Calculated properties

lead tin mercury selenide (Pb$_{2}$SnHg$_{2}$Se$_{5}$) (I4mm, No. 107) by DFT (r2SCAN) → density of states within about 0.2 eV of the Fermi level 0.210 states/eV per atom
gold bismuth telluride (AuBiTe) (C2/c, No. 15) by AM05 (remark: doubtful: it includes the strain energy of another functional's geometry) → energy of formation -0.1 eV/atom
Fe-Al compound FeAl$_{5}$ (P$\bar{6}$2m, No. 189), magnetic moments reversed on every other (10$\bar{1}$1) plane by DFT (r2SCAN) → net moment 0.0 μB/atom
GeSc$_{4}$Se$_{7}$ (P$\bar{3}$m1, No. 164), uniaxially strained by +2.25% along [11$\bar{2}$0], zero transverse strain by vdW-DF-C09 → calculated band gap 1.1 eV
La2Co2PbGe3Si2 (C2) by MACE-MPA-0 (machine-learned potential) → volume 19 Å³/atom
lanthanum manganese titanium silicide (LaMnTiSi$_{2}$) (I$\bar{4}$m2, No. 119), cell parameters taken from LaMnTiGe$_{2}$ by DFT (r2SCAN) (remark: doubtful) → density of states within about 0.2 eV of the Fermi level 0.703 states/eV per atom, spin polarisation near the Fermi level -33.58 %, largest spin moment on one atom 3.692 μB, orbital moment of the most magnetic element 0.009 μB
indium tin oxide (In$_{2}$Sn$_{2}$O$_{5}$) (P$\bar{3}$m1, No. 164) by rev-vdW-DF2 → volume 15 Å³/atom
Hf$_{2}$TeSH$_{2}$Br$_{2}$ (Pm, No. 6) by GW (G0W0@r2SCAN) → onset of strong absorption (10 per μm) 3.010 eV, reflectance at 589 nm 22.89 %, refractive index at 589 nm 2.834, extinction coefficient at 589 nm 0.000, refractive index at 193 nm 2.418, extinction coefficient at 193 nm 1.870
β-mercury sulfide (F$\bar{4}$3m, No. 216) by HLE16 → median energy of the optical transitions 3.838 eV
Mo$_{2}$WS$_{2}$Te$_{4}$ (P3m1, No. 156), uniaxial strain ∥ [11$\bar{2}$0]: -1% by PBEsol+DMFT → largest lasting moment of a d shell in the paramagnet 0.032 μB, largest instantaneous moment of a d shell 1.765 μB, mass enhancement of the quasiparticles 1.018
barium niobium oxide (Ba$_{2}$NbO$_{4}$) (I4/mmm, No. 139) by WC → density of states within about 0.2 eV of the Fermi level 0.380 states/eV per atom
niobium nitride (Nb$_{4}$N$_{3}$) (Cmmm, No. 65) by DFT (r2SCAN) → density 8.251 g/cm³, mean distance to the nearest neighbour 2.187 Å, lattice constant a 6.263 Å, lattice constant b 8.700 Å, lattice constant c 3.056 Å, mean distance from the Nb site to its first shell of neighbours 2.203 Å; vs experimental value: NbN0.75 (alloy, tetragonal, I4/mmm): density 8.32 g/cm³ (300 K, 42.9 at.% N)
Hf10Si6C (P-31m) by DFT (r2SCAN) → density 11.15 g/cm³, mean distance to the nearest neighbour 2.564 Å, lattice constant a 7.833 Å, lattice constant c 5.511 Å, mean distance from the Hf site to its first shell of neighbours 2.692 Å
PdRb$_{2}$SSe (Cm, No. 8) by DFT-PBEsol → energy relative to the Imm2 order -0.119 meV/atom
nickel silver tin antimonide (Ni$_{3}$AgSn$_{2}$Sb) (Cm, No. 8), +3% (100) biaxial strain by HISS → density of states within about 0.2 eV of the Fermi level 0.276 states/eV per atom, energy relative to the unstrained cell 15.60 meV/atom, mean in-plane stress, positive in tension 4.690 GPa
Mo2TaV3C4 (P-3m1) by MACE-MPA-0 (machine-learned potential) → elastic constant C11 292.1 GPa, elastic constant C12 81.41 GPa, elastic constant C13 104.5 GPa, elastic constant C33 352.1 GPa, elastic constant C44 -1145 GPa